{"compound": "Cd2ZnHgS4", "space_group": "Amm2, No. 38", "method": "r²SCANh", "remark": "doubtful: it includes the strain energy of another functional's geometry", "energy of mixing from HgZn3S4 and HgCd3S4 in the Amm2 structure [meV/atom]": 13.88}